Computed values

According to rev-vdW-DF2//r2SCAN+rVV10, the etch step (*O)2Si(OH)2 + H2O(g) + H2O(g) → (*O)Si(OH)3 + *OH + H2O(g) (H2O breaking the Si-O back bond, with a second H2O as the proton's relay) on hydroxylated α-quartz SiO$_{2}$(0001) (9.7 geminal silanols/nm²) (1.44 nm² surface cell) (remark: r2SCAN+rVV10 missed its lab check on barriers) has a ΔE‡ relative to the adsorbed reactants of 2.01 eV, a transition state energy E$_{TS}$ referenced to the free reactants of 0.93 eV and a reverse activation barrier with respect to the adsorbed final state of 0.57 eV.
At the r2SCAN+rVV10 level, the etch step *HfF4 + HCl(g) → *HfF4-Cl + H (on 1 O) (HCl splitting its H-Cl bond) on fluorinated monoclinic HfO$_{2}$($\bar{1}$11) surface at a F coverage of 18.3 nm⁻² (initial bond lengths at one Hf site: Hf–O 1.96, 1.98, 2.22 Å, Hf–F 2.01, 2.05, 2.14, 2.34 Å, cell area 1.31 nm²) (remark: not checked against measurements; the surface is metastable, as it has a lower form) shows an intrinsic barrier from the adsorbed state of 1.10 eV, an apparent activation barrier relative to the separated reactants of 0.70 eV, a reverse activation energy of 0.06 eV and a maximum energy climb along the reaction path, from any state to a later one of 1.10 eV.
According to r2SCAN+rVV10, the reaction GeCl4(g) → GeCl3* + Cl* (dissociative adsorption) at two neighbouring top atoms (bare Si and bare Si) on Si(111) surface with its remaining dangling bonds terminated by H (1.15 nm² surface cell) (remark: this method missed its lab check on barriers) has a forward reaction barrier from the adsorbed state of 0.09 eV, a relative energy of the transition state (zero = separated reactants) of -0.30 eV, a reverse activation energy of 2.95 eV and an overall barrier height, largest energy difference between any state and a later, higher one of 0.09 eV.
At the r2SCAN on r2SCAN+rVV10 geometries level, the reaction Ta-O + NH3 → Ta-NH2 + H-O of one molecule with one Ta-O bond in amorphous phase of Ta$_{2}$O$_{5}$ (for one representative 2.02 Å Ta–O bond, attacked Ta coordinated by 6 O, leaving O by 2 Ta, Ta–O–Ta angle 167°) (remark: barely checked against measurements; a learned potential made the glass; other bonds change too; probably about 0.2 eV too low, to judge by coupled cluster on molecules; the search is unsure in glasses with a metal; includes the molecule's move from another atom, where it may react more easily; the attacked bond doesn't fully break; a higher saddle may lie on the way) shows an E$_{TS}$ − E(lowest state of the molecule beside the bond) of 2.67 eV.
According to r2SCAN+rVV10, the reaction O-H* + HfCpCl3 → O-HfCl3* + CpH (HfCpCl3 = trichloro(cyclopentadienyl)hafnium) on a-Al$_{2}$O$_{3}$ with a surface OH coverage of 7.2 per nm² (1.11 nm² supercell) (remark: this method missed its lab check on barriers; a higher saddle may lie on the way; includes a surface proton's move; one patch of a glass that a learned potential made; other bonds change too; the slab has a lower form) has a transition-state energy relative to the adsorbed state of 1.16 eV.
At the ωB97M-V//r2SCAN+rVV10 level, the reaction N-SiCl3* + N2H4 → N-SiCl2(NHNH2)* + HCl (co-reactant's ligand exchange; following N-H* + SiCl4 → N-SiCl3* + HCl; the grafted Si is bonded to one NH of the surface) on β-Si$_{3}$N$_{4}$(0001) terminated with 6.0 NH$_{2}$ and 6.0 NH groups per nm² (1.50 nm² surface cell) (remark: r2SCAN+rVV10 missed its lab check on barriers) shows a forward reaction barrier from the adsorbed state of 0.71 eV and a relative energy of the transition state (zero = separated reactants) of 0.11 eV.
According to rev-vdW-DF2//r2SCAN+rVV10, the reaction O-TiCl3* + H2O → O-TiCl2(OH)* + HCl (co-reactant's ligand exchange; following O-H* + TiCl4 → O-TiCl3* + HCl; the grafted Ti is bonded to one O and one OH of the surface) on amorphous InGaZnO4 with 6.9 OH per nm² (1.16 nm² cell) (remark: r2SCAN+rVV10 missed its lab check on barriers; one patch of a glass that a learned potential made) has a forward reaction barrier from the adsorbed state of 0.56 eV, a relative energy of the transition state (zero = separated reactants) of -0.14 eV, an E$_{b}$,rev referenced to the adsorbed products of 0.17 eV and an energetic span of the reaction path, desorption included (largest rise from any state to a later one) of 0.74 eV.
According to rev-vdW-DF2//r2SCAN+rVV10, the reaction WCl5 → WCl4* + Cl* at a full inhibitor layer of acetic acid (bound by AcOH → C2H3O2* + ½ H2; 5.6 per nm²) on bare (100) face of TiN (1.78 nm² supercell) (remark: not checked against measurements; a higher saddle may lie on the way; the adsorbed precursor is ionized, so this holds only at about one per cell) has a transition-state energy relative to the adsorbed state of 2.94 eV.
According to optB88-vdW//r2SCAN+rVV10, the reaction Zr(NMe2)4 → Zr(NMe2)3* + NMe2* (Zr(NMe2)4 = tetrakis(dimethylamido)zirconium) on clean (110) facet of W (1.13 nm² supercell) (remark: r2SCAN+rVV10 missed its lab check on barriers; a higher saddle may lie on the way; crowded by its periodic images) has a transition-state energy relative to the adsorbed state of 0.39 eV and a ΔE$_{TS}$ (vs. separated reactants) of -3.12 eV.
According to r2SCAN+rVV10, the etch step (*Ge)2(*GeH)SiF + HF(g) → (*Ge)2SiF2 + *GeH2 (HF breaking the Si-Ge dimer bond) on Si$_{0.5}$Ge$_{0.5}$(100) (2×1) reconstruction with one H on each atom of the dimers (bonded neighbors of one Si in the initial state: F (1.61 Å), Ge (2.38 Å), Ge (2.39 Å), Ge (2.45 Å), lateral cell area 1.22 nm²) (remark: this method missed its lab check on barriers; one random arrangement of the alloy) has an intrinsic barrier from the adsorbed state of 1.32 eV, an apparent activation barrier relative to the separated reactants of 1.00 eV and a reverse activation energy of 2.47 eV.
At the rev-vdW-DF2 on r2SCAN+rVV10 geometries level, the reaction Si-H + H2O → Si-OH + H2 of one molecule with one Si-H bond in hydrogenated amorphous SiC with 42 atomic percent hydrogen (simulated as Si$_{40}$C$_{44}$H$_{60}$) (via the lowest-energy TS located among the bonds studied) (remark: barely checked against measurements; the glass is a bond-switching model; probably about 0.2 eV too low, to judge by coupled cluster on molecules) shows an E$_{TS}$ − E(lowest state of the molecule beside the bond) of 1.35 eV.
According to HSE06-D3(BJ)//r2SCAN+rVV10, the reaction SiH3(g) + H* → SiH4(g) (abstraction by a radical) at a surface Si atom on H-terminated 4H-SiC(11$\bar{2}$0) (1.07 nm² surface cell) (remark: r2SCAN+rVV10 missed its lab check on barriers; a barrierless path may exist) has a forward reaction barrier from the adsorbed state of 0.20 eV, a relative energy of the transition state (zero = separated reactants) of -0.10 eV, an E$_{b}$,rev referenced to the adsorbed products of 0.20 eV and an energetic span of the reaction path, desorption included (largest rise from any state to a later one) of 0.26 eV.
At the ωB97M-V//r2SCAN+rVV10 level, the ligand transfer F* + AlCl3 → Cl* + AlFCl2, which hands Cl to a top Al atom (originally bonded to 5 F) on α-AlF$_{3}$(01$\bar{1}$2) at its fivefold-coordinated site (1.92 nm² surface cell) (remark: r2SCAN+rVV10 missed its lab check on barriers; no saddle was found; the ligand ends on another atom) shows an intrinsic barrier from the adsorbed state of 2.88 eV.
According to rev-vdW-DF2//r2SCAN+rVV10, the reaction BCl3(g) + H* → BCl2* + HCl(g) (exchange with a surface group; the two bonds swap partners) at a surface Ge atom on hydrogen-covered germanium (001) 2×1 surface (2.56 nm² surface cell) (remark: not checked against measurements) has a forward reaction barrier from the adsorbed state of 1.30 eV, a relative energy of the transition state (zero = separated reactants) of 1.01 eV, an E$_{b}$,rev referenced to the adsorbed products of 0.70 eV and an energetic span of the reaction path, desorption included (largest rise from any state to a later one) of 1.30 eV.
According to rev-vdW-DF2//r2SCAN+rVV10, the reaction RuCp2 → C10H9Ru* + H* (by C-H scission, with further changes of bonds; RuCp2 = bis(cyclopentadienyl)ruthenium) on clean (001) surface of C54-TiSi$_{2}$ (1.57 nm² supercell) (remark: r2SCAN+rVV10 missed its lab check on barriers; a higher saddle may lie on the way; includes a rearrangement of the surface; other bonds change too; the adsorbed molecule has a nearly broken bond; the slab has a lower form) has a transition-state energy relative to the adsorbed state of 0.29 eV.
According to r2SCAN+rVV10, the reaction SiHSiH3(g) + H* → SiH2(SiH3)* (insertion in a surface bond) at a surface Sn atom next to Ge on hydrogen-covered germanium (001) 2×1 surface (2.56 nm² surface cell) (remark: not checked against measurements; no saddle was found) has an activation energy relative to the initial point of the path of 0.00 eV.